Computed values

Within DFT-r2SCAN, Rh₂Bi₂O₇ [No. 227] is found to have a λ_dip (reflectance) of 650 nm and a dip reflectance of 13 %.

HfRu4Zn2Ge [P4/mmm] was studied in DFT-r2SCAN, where its λ_dip (reflectance) equals 570 nm and its dip reflectance equals 40 %.

Within DFT-r2SCAN, NiCaSb [No. 62] is found to have a λ_dip (reflectance) of 700 nm and a dip reflectance of 29 %.

Within DFT-r2SCAN, GaZn₂IrSc₄ [No. 166] is found to have a λ_dip (reflectance) of 460 nm and a dip reflectance of 41 %.

Y₄SbTe₂Se [No. 10] was studied in r2SCAN+rVV10, where its λ_dip (reflectance) equals 570 nm and its dip reflectance equals 22 %.

Within DFT-r2SCAN, Ga₂CuY [No. 63] is found to have a λ_dip (reflectance) of 420 nm and a dip reflectance of 49 %.

SnAuCaSr [No. 216] was studied in DFT-r2SCAN, where its λ_dip (reflectance) equals 570 nm and its dip reflectance equals 48 %.

Within DFT-r2SCAN, Ba3AuIn3Ge2 [P-62m] is found to have a λ_dip (reflectance) of 520 nm and a dip reflectance of 53 %.

Within DFT-r2SCAN, Sn₄ZnMg₅ [No. 123] is found to have a λ_dip (reflectance) of 510 nm and a dip reflectance of 54 %.

Y3Bi2As [I4/mmm] was studied in r2SCAN+rVV10, where its λ_dip (reflectance) equals 390 nm and its dip reflectance equals 38 %.

ErAgGe [P-62m] was studied in DFT-r2SCAN, where its λ_dip (reflectance) equals 450 nm and its dip reflectance equals 46 %.

Zn₂Pt₂La₃Ge₄ [No. 71] was studied in DFT-r2SCAN, where its λ_dip (reflectance) equals 680 nm and its dip reflectance equals 44 %.

Within DFT-r2SCAN, In₃Zn₄AgSr₂ [No. 115] is found to have a λ_dip (reflectance) of 410 nm and a dip reflectance of 50 %.

Within DFT-r2SCAN, ZnCu₂ [No. 65] is found to have a λ_dip (reflectance) of 460 nm and a dip reflectance of 44 %.

Sc₈CTe₃S₃ [No. 166] was studied in DFT-r2SCAN, where its λ_dip (reflectance) equals 490 nm and its dip reflectance equals 28 %.

Within DFT-r2SCAN, SnZnNb₄C₂ [No. 187] is found to have a λ_dip (reflectance) of 460 nm and a dip reflectance of 45 %.

Within DFT-r2SCAN, CuYBaSi₃ [No. 69] is found to have a λ_dip (reflectance) of 580 nm and a dip reflectance of 42 %.

Within DFT-r2SCAN, Cu6GaSn [P-6m2] is found to have a λ_dip (reflectance) of 610 nm and a dip reflectance of 39 %.

Within r2SCAN+rVV10, CrS₂ (chromium disulfide) [No. 164] is found to have a λ_dip (reflectance) of 720 nm and a dip reflectance of 26 %.

Within DFT-r2SCAN, ZrNiZn4 [Pmma] is found to have a λ_dip (reflectance) of 570 nm and a dip reflectance of 49 %.

InRh₃Ba₃ [No. 63] was studied in DFT-r2SCAN, where its λ_dip (reflectance) equals 520 nm and its dip reflectance equals 49 %.

Within DFT-r2SCAN, BiRhMg₃ [No. 51] is found to have a λ_dip (reflectance) of 520 nm and a dip reflectance of 50 %.

Within r2SCAN+rVV10, MgSrSb₂ [No. 129] is found to have a λ_dip (reflectance) of 630 nm and a dip reflectance of 20 %.

Within DFT-r2SCAN, Y2IrZnC [P4/mmm] is found to have a λ_dip (reflectance) of 470 nm and a dip reflectance of 44 %.